r²SCAN-D4//ωB97M-V gives the gas-phase reaction AlCl3 + H2O → AlCl2(OH) + HCl (remark: not checked against measurements; the saddle lies below the separated products; the reactants first form a complex; the barrier from the reactants' complex may be much higher) an enthalpy of activation at 298 K (one step, relative to separated reactants) of -30.2 kJ/mol.

ωB97M-V/SMD//B3LYP-D4 gives the aqueous cleavage of the Si-O bond of Si(OPO(OH)2)(OSiH3)2-OSiH3 (a cluster model of SiO2) by F⁻ (3 further explicit waters, etchant at 1 mol/L, associative path) (remark: this method missed its lab check) a relative electronic energy of the pre-reactive complex (separated reactants set to zero) of -89.7 kJ/mol, a TS1 electronic energy relative to infinitely separated reactants (Si-F bond forming, H transferring) of -84.8 kJ/mol, an electronic energy of the intermediate adduct with respect to the isolated reactants of -110.6 kJ/mol, an electronic energy of the second transition state (Si–O bond breaking with hydrogen transfer) with respect to the isolated reactants of -77.8 kJ/mol and a relative electronic energy of the product complex (separated reactants set to zero) of -94.5 kJ/mol.

PBEsol + Kubo-Greenwood gives randomly placed P atoms on Mo sites in Mo (space group Im-3m) (12.0 per 100 lattice sites, atoms at rest, averaged over directions) (remark: not checked against measurements) a residual resistivity ρ0 of 83.4 micro-ohm cm and a residual electrical resistivity normalized by defect concentration of 7.0 μΩ cm per % of sites.

r²SCAN+rVV10 predicts that the band of the bend of CH bonded to two C and Hf (the 6th highest in wavenumber of 6 such; 3 modes per cell) at the reacting site after the step Si-H* + HfCp(NMe2)3 → Si-Hf(C5H5)(NMe2)2* + HNMe2 on dimerized Si(100) slab (2×1 reconstruction, one terminal H per dimer atom) (1.2 nm² cell) (remark: not checked against measurements; this method's intensities are noisy on Si and Ge, and weak ones by twofold or more; the product may have lower forms) has an out-of-plane IR intensity per cell of 21 km/mol.

ωB97M-V/SMD//B3LYP-D4 predicts that the reaction Ga(OH)2(H2O)-PH2 + CH3COOH (aq, Ga-P cleavage, GaP cluster model) (3 further explicit waters, etchant at 1 mol/L, a path on which the metal first binds the new group) (remark: this method missed its lab check; the metal has fewer neighbors than in many solids, so may react far more easily than its film; the metal may hold too few waters; ωB97M-V's barriers on metals are below measured ones) has a Gibbs free energy of activation ΔG‡ at 25 °C for the greatest climb from the reactants or any previously reached minimum of 73.6 kJ/mol and a base-10 logarithm of the per-bond Eyring rate in s⁻¹ at 25 °C and an etchant concentration of 1 mol L⁻¹ of -0.1.

PBEsol gives ZnO (wurtzite), Na content 16.7% and Al content 16.7% of cation sites (stress-free, one quasi-random Zn32Na8Al8O48 cell) (remark: not checked against measurements; the gap is narrow, which makes responses unsure) a piezoelectrically stiffened longitudinal sound velocity along the c axis of 6.03 km s⁻¹.

r²SCAN-D4/SMD//B3LYP-D4 gives HF2⁻-mediated Si–N bond scission in the SiCN model cluster Si(CH3)(NH2)2-NHSiH3 in water (3 further explicit waters, etchant at 1 mol/L, associative path) (remark: this method missed its lab check) a reactant-complex free energy at 25 °C, referenced to the free reactants of 11.9 kJ/mol, an activation free energy from the separated reactants to the first transition state (Si–F bond formation) at 25 °C of 28.7 kJ/mol, a free energy of intermediate 1 (adduct) at 25 °C with respect to the separated reactants of -30.1 kJ/mol, a second-intermediate free energy referenced to the free reactants (adduct, 25 °C) of 40.2 kJ/mol, a Gibbs free energy of the third intermediate (adduct) relative to the separated reactants at 25 °C of 6.2 kJ/mol and a relative Gibbs energy of TS4 (Si-N bond breaking, 25 °C, separated reactants set to zero) of 18.2 kJ/mol.

PBEsol ΔSCF on r²SCAN+rVV10 geometries gives an O atom (in C4H12NO3Si; bonded to 2 O) of the adsorbed product of the step O-SiMe2(NMe2)* + O3 → O-SiMe(NMe2)(CH2-OOOH)* (earlier: SiMe2(NMe2)2 binds at O-H and loses NMe2 as HNMe2) on α-cristobalite SiO2(101) slab with single (Q3) silanols at a coverage of 4.9 nm⁻² (coverage 0.61 per nm²) (remark: not checked against measurements; the product may have lower forms; less sure, as electrons probably drifted into a level that the hole pulls down) a core-level O 1s binding-energy shift (relative to O bonded to 2 O in gaseous O3) of -6.98 eV.

PBEsol (partly with r²SCAN force constants) + T-matrix and Boltzmann transport gives a phosphorus interstitial (P_i) in c-BN (charge +1, no free-carrier scattering) (remark: the same calculation in r2SCAN missed its lab check on dopants that give free carriers; the defect's scattering is probably a little low) a defect concentration for a 10% reduction in lattice thermal conductivity at 300 K of 2.3e+18 per cm³ and a defect concentration for a 50% reduction in lattice thermal conductivity at 300 K of 2.9e+19 per cm³.

r2SCAN gives a Ga atom (bonded to 4 O; 3.34 Å from the defect) at interstitial H (charge -1; as a hydroxyl; nearest metals Ga at 2.5 Å, Ga at 2.7 Å, In at 2.8 Å, In at 3.0 Å and Ga at 3.2 Å) in a-In–Ga–Zn–O with cation ratio In:Ga:Zn = 2:3:1 (remark: such values missed their lab check; a learned potential made the glass; it may ionize in a larger cell; metals trap two of the electrons, and in HSE06 such forms are almost never as stable as charge +1) a NQCC C_Q for Ga-71 of 11.9 MHz and an electric-field-gradient (EFG) asymmetry η of 0.75.

PBE0-D3(BJ)//ωB97X-D3(BJ) predicts that gaseous PH2(OSiMe3) (name: (trimethylsiloxy)phosphine) (remark: not checked against measurements) has a vertical ionisation energy (VIE) of 9.22 eV and an adiabatic IE of 8.16 eV.

RPBE ΔSCF on r²SCAN+rVV10 geometries predicts that a Br atom (bonded to Si; one of 3 alike) of intact adsorbed SiBr4 on clean NiSi(010) (Pnma setting, b the shortest axis) (coverage 0.89 per nm²) (remark: not checked against measurements; the thin slab distorts; the surface is metastable, as it has a lower form; at best metastable, as a reacted form is lower; a charge-transfer final state, so the main line may lie higher) has a Br 3d5/2 CLS vs. Si-bonded Br in gas-phase SiBr4 (WF of the adsorbate-free surface added) of -1.40 eV.

HSE06 on r²SCAN geometries gives interstitial H (charge 0; as a hydroxyl; nearest metals Ga at 2.1 Å, Ga at 2.4 Å, Ga at 2.6 Å, Ga at 2.9 Å and Ga at 3.4 Å) in amorphous Ga2O3 (remark: not checked against measurements; a learned potential made the glass; this form is never the stable one in HSE06) a root-mean-square width of the entire electron spin resonance spectrum arising from indium, gallium and hydrogen hyperfine interactions of 116.2 mT, an rms EPR linewidth ΔB_rms (whole pattern, In, Ga and H hyperfine structure, top-contributing nucleus left out) of 2.7 mT and a spin PR (fraction of the ~180-atom supercell) of 0.022.

r2SCAN predicts that the Σ9 (114)[1-10] symmetric tilt grain boundary in rock-salt MgO (remark: not checked against measurements) has a GB energy of 2.398 J m⁻² and an excess volume per unit area of 1.32 angstrom.

r²SCAN+rVV10 gives antipolar orthorhombic Pbca HfO2 (clamped to the polar phase's (011) plane at -2% biaxial strain, in its own lowest orientation) an effective CN of Hf of 6.9, a d_mean(Hf), bond length of 2.120 angstrom, an effective CN of O of 3.5 and a d_mean(O), bond length of 2.118 angstrom.

LAK on r²SCAN geometries gives a Zn atom (bonded to 4 O at 1.91 to 2.15 Å) in low-density a-InGaZnO4 (ρ = 4.75 g/cm³) (defect-free, quenched sample 2) (remark: such values missed their lab check; a learned potential made the glass) a zinc-67 quadrupolar coupling C_Q of 44.7 MHz.